Simulation summary

r2SCAN ΔSCF on r2SCAN+rVV10 geometries predicts that a B atom (in B2H6; bonded to 3 H, and to N of the surface) of reacted B2H6 (rearranged) on amorphous Si3N4 surface with 4.3 NH2 and 4.3 NH groups per nm² (adsorption density 0.86 nm⁻²) (remark: not checked against measurements; one small patch, and a learned potential made the glass; the surface is metastable, as it has a lower form; other products may be lower) has a B 1s core-level shift with respect to B bound to 4 H and another B in gaseous B2H6 of -3.45 eV, an initial-state contribution to the B 1s core-level shift relative to B bonded to 4 H and B in gas-phase B2H6 of -1.67 eV and a B 1s final-state shift vs. B with 4 H and one B as nearest neighbors in B2H6 vapor of -1.78 eV.

HSE06 ΔSCF on r2SCAN geometries predicts that B on Si's site next to interstitial Na in alpha-quartz SiO2 in P3221 (charge 0, atom: B with 4 O at 1.43 to 1.52 Å, part of the defect) (remark: such values missed their lab check, which had only other elements) has a B 1s binding energy minus that of boron substituting for silicon in charge state -1 of 1.16 eV.